Simulation summary

antipolar orthorhombic (Pbca) Hf0.25Zr0.75O2 with Al on 12.5% of the cation sites and compensating vacancies on 3.12% of the O sites, stress-free, one quasi-random Zr21Hf7Al4O62 cell by r2SCAN+rVV10 => average volume per cation 32.65 Å³
(Sr,Nb)-codoped HfO₂ in the non-polar Pbcn phase, with Sr on 3.12% and Nb on 6.25% of cation sites, stress-free, one quasi-random Hf29Nb2SrO64 cell by r2SCAN+rVV10 => average volume per cation 36.50 Å³
rock-salt Zn₀.₆₇Mg₀.₃₃O with 12.5% In substitution and 6.25% compensating cation vacancies (both per cation site), stress-free, one quasi-random Zn23Mg16In6O48 cell by r2SCAN+rVV10 => average volume per cation 19.73 Å³
Cd-doped wurtzite ZnO with Cd on 8.33% of cation sites, (0001) film at -2% biaxial strain, one quasi-random Zn44Cd4O48 cell by r2SCAN+rVV10 => average volume per cation 23.58 Å³, c-to-a ratio 1.675, internal parameter u averaged over the cell 0.3694, (σxx + σyy)/2 with z along the plane normal, tensile positive -4.2 GPa
Be-Hf co-doped wurtzite GaN with 25% Be and 25% Hf on the cation sites, stress-free, one quasi-random Ga24Be12Hf12N48 cell, uniform polarization reversal through the layered hexagonal structure by r2SCAN+rVV10 => cell volume per cation at the saddle point 22.27 Å³, saddle-point c/a ratio 1.411, computed bandgap energy (at the transition state) 1.45 eV
HfO₂:La (Pca2₁, La on 12.5% of cation sites, 3.12% of O sites vacant for charge balance), dopants filling adjacent (010) cation planes in turn, stress-free, Hf28La4O62 cell, uniform polarization reversal with the polar and spacer layers swapping roles by r2SCAN+rVV10 (remark: the band's highest image may be no saddle) => cell volume per cation at the saddle point 37.36 Å³, computed bandgap energy (at the transition state) 3.84 eV
cation-codoped polar orthorhombic HfO₂ containing Y (6.25% of cation sites) and W (3.12% of cation sites), stress-free, one quasi-random Hf29Y2WO64 cell, uniform polarization reversal with the polar and spacer layers swapping roles by r2SCAN+rVV10 (remark: another path to the same state is lower) => cell volume per cation at the saddle point 35.51 Å³, computed bandgap energy (at the transition state) 3.36 eV
wurtzite AlN with C on 2.08% of the anion sites and O on 2.08% of the anion sites, stress-free, Al48CN46O cell, lowest unconstrained path found for polarization reversal in 48 formula units by r2SCAN+rVV10 => cell volume per cation at the saddle point 21.20 Å³, saddle-point c/a ratio 1.615, computed bandgap energy (at the transition state) 4.27 eV